Simulation summary

Compound  Symmetry  Method  Mean atoms-in-molecules (AIM) basin volume for Mg [Å3]  Mean atoms-in-molecules (AIM) basin volume for Pd [Å3]  Mean atoms-in-molecules (AIM) basin volume for Au [Å3]
MgPd$_4$Au  Cmmm  r²SCAN  5.3  16.8  20.5